Formula & Space group & System & experiment & Theory & Remark & Result \\
\hline
MnNi6 & C2/m & - & - & SevenNet-l3i5 (machine-learned potential) & - & bulk elastic modulus 187 GPa \\
In7P2As3Sb2 & R3m & - & - & PET-OMat-S (machine-learned potential) & without LO-TO splitting & top zone-centre optical mode 290 1/cm \\
Mg2Zn3S2Se3 & Imm2 & - & - & DFT-HSE06 & - & formation enthalpy -1.12 eV/atom \\
Ge3Bi2Se2Te4 & R3m & - & - & rev-vdW-DF2 & - & near-Fermi-level density of states (DOS, window half-width ≈ 0.4 eV) 0.245 states/eV per atom \\
Y4GeBiSe2 & Imma & - & - & r2SCAN-L & - & near-Fermi-level density of states (DOS, window half-width ≈ 0.4 eV) 0.287 states/eV per atom \\
VO2 & Cmcm & under biaxial strain of +2.25% in the (001) plane & unstrained VO2 (P21/c): density = 4.65 g/cm³ & DFT-r2SCAN & - & unit-cell parameter a 5.736 angstrom; length of lattice vector b 8.468 angstrom; c-axis lattice parameter 5.922 angstrom; mass density 3.830 g/cm3; mean nearest-neighbor separation 1.772 angstrom; min. V–1NN distance 1.663 angstrom \\
Sr2TaO4 & I4/mmm & - & - & DFT-PBEsol & - & single-crystal elastic constant C33 247.0 GPa; single-crystal elastic constant C44 50.63 GPa; isotropic Poisson ratio (VRH) 0.311; polycrystalline longitudinal elastic wave velocity vl 5.714 km s⁻¹; speed of sound (shear waves, polycrystal) 2.990 km s⁻¹; elastic-constant Debye temperature TD 409.2 K \\
Au2Pb5 & R-3m & 1 GPa & - & HISS+SOC & - & calculated band-gap energy 0.00 eV \\
Ta8Nb2Pd & C2/m & - & - & PET-OMat-S (machine-learned potential) & - & formation enthalpy -0.07 eV/atom \\
C8H6BrN3O2 & P-1 & under biaxial strain of +2.4% in the (001) plane, other dimensions fixed & - & HSE06+D3(BJ) & - & calculated minimum direct band gap 4.057 eV \\
LaCoSi & P4/nmm & - & - & DFT-PBEsol & - & formation enthalpy -0.73 eV/atom \\
Hf5P4 & I4/m & - & - & DFT-r2SCAN & - & calculated band-gap energy 0.00 eV \\
ScMnPt2 & P4/mmm & - & - & WC & - & magnetic moment per atom 0.97 μB per atom \\
BeZnSiGeAs4 & P1 & - & - & DFT-HSE06 & - & volume 20.7 Å3/atom \\
InGeP & P3m1 & using the AlGeP cell parameters & - & DFT-PBEsol & - & strong optical absorption onset E_onset at 10 μm⁻¹ 1.984 eV; power reflection coefficient at 589 nm 40.24 %; real part of the complex refractive index at 589 nm 4.360; optical extinction coefficient at a wavelength of 589 nm 0.672; real part of the complex refractive index at 193 nm 1.186; optical extinction coefficient at a wavelength of 193 nm 2.806 \\
TaNb2MoW12 & Fmmm & at 8 GPa & - & DFT-r2SCAN & - & first-shell Ta bond distance (max.) 2.741 angstrom; ΔV/V0 -2.591 % \\
CsRbNbCl4Br2 & I-4m2 & - & - & SevenNet-l3i5 (machine-learned potential) & - & volume 34.0 Å3/atom \\
Pt7In3 & C2/m & - & - & SevenNet-0 (machine-learned potential) & - & bulk elastic modulus 180 GPa \\
CSe2 & P42/mnm & 3 GPa & - & DFT (LDA) & - & volume 22.5 Å3/atom \\
YS & Fm-3m & using the LaS cell parameters & unstrained YS (Fm-3m): band gap = 0 eV (a metal, no gap) & DFT-PBEsol & - & calculated band-gap energy 0.00 eV \\
RbNaPb2Sb2 & P3m1 & - & - & PET-OMat-S (machine-learned potential) & - & bulk elastic modulus 16 GPa \\
FePtPdCo & I-4m2 & - & - & DFT (LDA) & - & near-Fermi-level density of states (DOS, window half-width ≈ 0.2 eV) 0.830 states/eV per atom; average vF 3.208 10⁵ m/s; spin polarisation near the Fermi level -56.10 %; maximum local spin moment 2.946 μ_B \\
C7H3F2N & P21/m & - & - & r2SCAN+D3(BJ) & - & CBM effective mass 2.46 mₑ \\
Cr2NiAu & P4/mmm & uniaxially strained by +1.2% along [110] & - & DFT-HSE06 & doubtful & strain energy 0.450 meV/atom; axial stress under uniaxial loading (tensile positive) 0.890 GPa \\